Calculated properties

Within r2SCAN meta-GGA, a (010)-oriented surface of Cs3AlGe2O7 (space group No. 15) (terminated by 2 Cs, with O beneath) is found to have a tensile surface stress averaged over directions of 0.3 N/m.

Within r2SCAN meta-GGA, a (311)-oriented surface of cubic Laves phase GdRh2 (terminated by a half-occupied layer of Rh, with Gd beneath) is found to have a surface energy of 1.86 J/m2.

A (103)-oriented surface of Sr2Cu2ZnO2S2 (space group No. 139) (terminated by a half-occupied layer of ZnO, with Sr beneath, from the bulk band edges) was studied in HSE06 hybrid DFT, where its ionization energy equals 3.97 eV.

Within r2SCAN with HSE06 band edges, an indium atom occupying a silicon lattice site in Ru2HfSi (space group No. 225) (in the growth that favours it most) (remark: Its formation energy is below zero at every Fermi level, so either the crystal takes up this defect in bulk, or a competing phase that would limit it isn't listed) is found to have a formation energy with Fermi level at valence band top (charge 0) of -0.12 eV and a formation energy with Fermi level at valence band top (charge -1) of -0.12 eV.